Simulation summary

| compound | case | method | remark | quadrupole coupling C_Q of ²H [MHz] | field-gradient asymmetry η |
|---|---|---|---|---|---|
| a-InGaZnO<sub>4</sub> (cooling rate 270 K/ps) | H atom (neighbours Ga at 1.71 Å (which has 4 O), In at 1.97 Å (5 O); nearest O at 2.42 and 2.52 Å) at an O vacancy holding one H (charge +1; as H on metal; the missing O was bonded to 2 In and 2 Ga; nearest metals Ga at 1.8 Å, In at 2.1 Å, Ga at 2.3 Å, In at 2.5 Å and In at 3.6 Å) | LAK on r2SCAN geometries | such values missed their lab check, which had only other elements; a learned potential made the glass | 0.076 | 0.05 |